Crystal	Space group	Functional	Remark	Highest phonon wavenumber at q = 0 (without LO–TO splitting) [1/cm]
W2Mo13 intermetallic	P-1, No. 2	EAM (force field)	without LO-TO splitting	273
SrMg2PtIn intermetallic	I4mm, No. 107	PET-OMAD-S (machine-learned potential)	without LO-TO splitting	266
Fe2Al intermetallic	P-3m1, No. 164	MEAM (force field)	without LO-TO splitting	367
TaNb2Ru5 intermetallic	Pbam, No. 55	GGA-PBEsol	without LO-TO splitting	257
Fe4IrAl5 intermetallic	P4/mmm, No. 123	r²SCAN	doubtful: it relaxed to a cell whose proportions differ from the given one's by over 8%; without LO-TO splitting	423
Ag3As2Ca3Sb	P-62m, No. 189	GGA-PBEsol	without LO-TO splitting	232
Ba2BiCa2SSb	I4mm, No. 107	SevenNet-0 (machine-learned potential)	without LO-TO splitting	337
AuAg4 intermetallic	I4/m, No. 87	PET-MAD-S 1.6 (machine-learned potential)	without LO-TO splitting	139
CsClF6	R-3m	PET-MAD-S 1.6 (machine-learned potential)	without LO-TO splitting	607
Ti5Ni3	P4/mmm	GGA-PBEsol	without LO-TO splitting	303
hafnium molybdenum nitride HfMo2N3	P6322, No. 182	PET-OMat-S (machine-learned potential)	without LO-TO splitting	549
SrAgTaS4	P21/m	SevenNet-0 (machine-learned potential)	doubtful: it relaxed to a cell whose proportions differ from the given one's by over 8%; without LO-TO splitting	434
MnFe3Co intermetallic	Cmmm, No. 65	r²SCAN	doubtful; without LO-TO splitting	347
RuRhCoAl3 intermetallic	P3m1, No. 156	GGA-PBEsol	without LO-TO splitting	362
Pt3Cu4 intermetallic	I4/mmm, No. 139	MEAM (force field)	without LO-TO splitting	199
francium hafnium telluride Fr4HfTe4	I-42m, No. 121	PET-MAD-S 1.6+D3(BJ) (machine-learned potential)	without LO-TO splitting	187